{"compound": "TaIrCo2", "space_group": "P4/mmm", "method": "PET-OMat-S (machine-learned potential)", "ΔE_f [eV/atom]": -0.40}
{"compound": "WSSe", "system": "sheet, +1.6% biaxial strain in its plane", "method": "Stillinger-Weber (force field)", "strain energy per atom [meV per atom]": 7.026, "avg. in-plane σ_2D (tension > 0) [N/m]": 2.274}
{"compound": "Sc6InN7", "space_group": "R-3m", "method": "PBEsol", "ΔE_f [eV/atom]": -1.76}
{"compound": "ordered Hf0.5Zr0.5O2", "space_group": "P-4m2", "system": "under 4 GPa", "method": "PBE", "CBM effective mass [m0]": 0.86}
{"compound": "hcp Rh", "space_group": "P63/mmc", "system": "+0.8% uniaxial strain along [11-20]", "method": "MEAM (force field)", "remark": "without LO-TO splitting", "highest phonon wavenumber at q = 0 (without LO–TO splitting) [cm-1]": 319}
{"compound": "hexagonal trisodium antimonide", "method": "GW (G₀W₀@PBE)", "theoretical smallest direct gap [eV]": 1.019, "lab value": "band gap 1.1 eV (α)"}
{"compound": "Ta2CSi", "space_group": "R-3m", "method": "PET-OMAD-S (machine-learned potential)", "c11 [GPa]": 250.9, "c12 [GPa]": 151.8, "c13 [GPa]": 181.0, "c33 [GPa]": 304.8, "c44 [GPa]": -39.17}
{"compound": "CoNbO4", "space_group": "C2/m", "method": "r²SCAN", "maximum site-projected spin moment [μB]": 0.000}